DFT results

Task: estimate the HSE06+D3 result for In4CuSbF20 (P-1).
Answer: calculated least direct gap 3.23 eV, calculated band gap with spin-orbit coupling 3.23 eV, density 4.45 g/cm³ and energy above competing phases 13 meV/atom

Task: estimate the r2SCAN+rVV10 result for W6OBr3Cl7 (R32).
Answer: energy of formation -0.83 eV/atom

Q: What does r2SCAN+rVV10 give for CaCsSb (P4/nmm)?
A: The net moment is 0.00 μB/atom.

Task: estimate the r2SCAN meta-GGA result for Sn4Rh2MnRb3O14 (P-1) (remark: the magnetic order is undecided).
Answer: largest atomic moment 3.31 μB

Task: estimate the r2SCAN+rVV10 result for KH2S3 (P1).
Answer: calculated band gap 2.50 eV

Task: estimate the HSE06 hybrid DFT result for V8S7 (Pm).
Answer: calculated least direct gap 1.93 eV

Task: estimate the r2SCAN meta-GGA result for WIr3 (Pmmn).
Answer: shear modulus 206 GPa and Young's modulus 523 GPa

Q: What does r2SCAN meta-GGA give for the (110) surface plane of ZnMg2P2 (I-42d)?
A: The surface energy is 0.74 J/m2.

Q: What does r2SCAN meta-GGA give for BiMgZnVO6 (P21/m)?
A: The volume is 13.2 Å³/atom.

Task: estimate the r2SCAN meta-GGA result for the (01-12) surface plane of Ru4TaHfSc2 (R-3m).
Answer: work function 3.43 eV

Task: estimate the r2SCAN+rVV10 result for LaSr6Ba2AsS8 (P42/mnm).
Answer: bulk modulus 53 GPa

Q: What does r2SCAN+rVV10 give for Ba3Rb2Si4Te4O24 (R-3)?
A: The volume is 14.0 Å³/atom.

Task: estimate the r2SCAN meta-GGA result for Zr12BaC9O6 (Cmcm).
Answer: volume 14.6 Å³/atom

Q: What does r2SCAN meta-GGA give for the (010) surface plane of Pt2Y3Ge3 (Cmcm)?
A: The work function is 3.15 eV.

Q: What does r2SCAN+rVV10 give for Bi10YPbOSe8 (Cm)?
A: The volume is 29.8 Å³/atom.

Q: What does r2SCAN+U give for SrNi5Co2O14 (P-1)?
A: The shear modulus is 43 GPa and the Young's modulus is 108 GPa.

Task: estimate the r2SCAN meta-GGA result for Zn2MgO3 (P63mc).
Answer: bulk modulus 141 GPa

Task: estimate the r2SCAN meta-GGA result for the (211) surface of Pt2Sc2O7 (Fd-3m) (remark: may be polar).
Answer: surface energy 2.10 J/m2

Q: What does r2SCAN meta-GGA give for EuIr4B4 (P42/n)?
A: The energy of formation is -0.58 eV/atom.

Q: What does r2SCAN+rVV10 give for InZnAsTe (Pmn21)?
A: The binding energy of a hydrogen-like donor is 6.0 meV, the orbital radius of a hydrogen-like donor is 98.1 Å and the static permittivity that screens a point charge is 12.2.

Task: estimate the r2SCAN meta-GGA result for BiGaSn2O8 (Immm).
Answer: shear modulus 87 GPa and Young's modulus 226 GPa

Task: estimate the r2SCAN+rVV10 result for lithium tellurate (Li2TeO4) (P4122).
Answer: electrons' distance to the next band at their edge 1.20 eV, holes' least distance to the next band, among the states near their edge 0.00 eV, hole mass in the lightest direction 6.19 mₑ, hole mass in the heaviest direction 26.95 mₑ, distance from the holes' edge to the other spin's 0.00 eV and holes' distance to the next band at their edge 0.01 eV

Task: estimate the r2SCAN meta-GGA result for the (010) surface plane of Os4Nd3SrSi12 (Imm2).
Answer: work function 4.26 eV

Q: What does r2SCAN meta-GGA give for Ir2MnHf (Fm-3m)?
A: The volume is 15.8 Å³/atom.